Simulation summary

Task: estimate the SevenNet-0 (machine-learned potential) result for ZrTiPt2Pd4 (space group P4/mmm).
Answer: incompressibility 193 GPa

Q: What does HSE06 give for PbCd2ZnSe4 (space group Pm) (Pm order with 46% unlike pairs)?
A: The E_rel (reference: Pm ordering, 62% unlike pairs) is -18.96 meV per atom.

Task: estimate the r²SCAN result for Cu2MgCl4 (space group Aem2) (at 2 GPa).
Answer: mean atomic volume 20.7 A^3/atom

Q: What does BLYP give for Hf4GaS8 (space group F-43m) (remark: without LO-TO splitting)?
A: The highest phonon wavenumber at q = 0 (without LO–TO splitting) is 311 cm-1.

Q: What does PBEsol give for LiBa4Bi3O12 (space group Im-3m) (on the lattice of LiBa4Ta3O12)?
A: The median of the energy distribution of optical transitions is 7.253 eV.

Q: What does SevenNet-0 (machine-learned potential) give for Mn3Ir (space group Pm-3m)?
A: The mean atomic volume is 12.0 A^3/atom.

Q: What does PBEsol give for Ir4As4Te3Se (space group R3)?
A: The mean atomic volume is 19.1 A^3/atom.

Q: What does r²SCAN give for SiGeO4 (space group I-4)?
A: The incompressibility is 28 GPa.

Task: estimate the CAM-B3LYP result for stibnite Sb2S3 (space group Pnma) (+2.25% shear strain between [001] and [010]).
Answer: calculated energy band gap 4.40 eV
Measurements on unstrained Sb2S3 (antimonite, Pnma) find a band gap of 1.7 eV.

Task: estimate the GW (G0W0 from HSE06) result for kyanite (Al2SiO5) (space group P-1).
Answer: calculated lowest direct bandgap 9.318 eV
In experiments on it, the band gap is 9.4 eV (kyanite, 300 K, normal-incidence specular reflectance).

Q: What does rev-vdW-DF2 give for HfTiS2Se2 (space group P-3m1)?
A: The lowest zone-center optical phonon frequency (negative if imaginary) is 33.13 cm-1.

Task: estimate the LDA result for CTe2 (space group P42/mnm) (at 3 GPa) (remark: doubtful: it relaxed to a cell whose proportions differ from the given one's by over 8%).
Answer: calculated energy band gap 0.00 eV

Q: What does PBEsol+DMFT give for MoAs (space group P6_3/mmc)?
A: The largest local d moment surviving at long times in the paramagnet is 0.107 μ_B, the maximum equal-time d-shell moment is 1.737 μ_B and the mass enhancement m*/m is 1.140.

Q: What does r2SCAN+rVV10 give for Nb7W6O30 (space group P3)?
A: The mean atomic volume is 12.9 A^3/atom.

Q: What does r²SCAN give for PdAuIn (space group Imma) (remark: doubtful)?
A: The DOS near EF (about ±0.2 eV) is 0.237 states/eV per atom.

Q: What does PBEsol give for LaPdPtGe2 (space group F222) (I-4m2 order)?
A: The mean atomic volume is 19.0 A^3/atom.